crystal & symmetry & functional & remark & result \\
\hline
tetragonal RbN3(112)/TiO2(100) [P4_2/mnm] stack & - & r2SCAN+rVV10 with HSE06 band edges & - & valence band lineup (RbN3 measured from TiO2) 0.710 eV; conduction band lineup (RbN3 measured from TiO2) 2.89 eV \\
Hf3S & Cmcm, No. 63 & r2SCAN meta-GGA & - & calculated E_gap 0.00 eV \\
La2O & P4/mmm & r2SCAN meta-GGA & - & bulk modulus 74 GPa \\
Fm-3m TiN(100) on Cmc21 BaMgF4(010), fit 2 & - & r2SCAN+rVV10 with HSE06 band edges & this method failed a lab check: a barrier's change between two metals on one substrate & n-type Schottky barrier 1.84 eV; p-type Schottky barrier 7.63 eV \\
α-Al(100) deposited on tetragonal Cu2CdSnS4(001) & - & r2SCAN+rVV10 & this method failed a lab check: work of separation & work of separation 0.980 J/m^2 \\
tetragonal BaSrTi2O6(110) [perovskite (100)]/cubic BaO(100) stack & - & r2SCAN+rVV10 with HSE06 band edges & - & valence band lineup (BaSrTi2O6 measured from BaO) -0.253 eV; conduction band lineup (BaSrTi2O6 measured from BaO) -0.175 eV \\
Mo0.5W0.5Te2 on MoSeTe & - & r2SCAN+rVV10 with HSE06 band edges & this method failed a lab check: barrier for holes & valence band lineup (MoSeTe measured from Mo0.5W0.5Te2) -0.101 eV \\
Ag(111) on TiO2-ended SrTiO3(001) (cubic perovskite structure) & - & r2SCAN+rVV10 & - & equilibrium interfacial distance d_0 2.49 Å \\
tetragonal CuInS2(110) deposited on cubic K2O(110) & - & r2SCAN+rVV10 & - & work of separation 1.24 J/m^2; minimum distance across the interface d_min 2.00 Å; interface dipole Δ 2.93 eV \\
eulytine-type Bi4Ge3O12(100)/kesterite-type Cu2ZnSnS4(001) stack, lattice match 2 & - & r2SCAN+rVV10 with HSE06 band edges & - & valence band lineup (Bi4Ge3O12 measured from Cu2ZnSnS4) -2.24 eV; conduction band lineup (Bi4Ge3O12 measured from Cu2ZnSnS4) 1.01 eV \\
hexagonal YSi2(11-20) deposited on orthorhombic Ag3PSe4(010) & - & r2SCAN+rVV10 & - & minimum distance across the interface d_min 2.56 Å; interface dipole Δ -1.30 eV \\
tetragonal CoPt(101) deposited on monoclinic Y2SiO5(11-1) & - & r2SCAN+rVV10 & this method failed a lab check: work of separation & work of separation 1.23 J/m^2 \\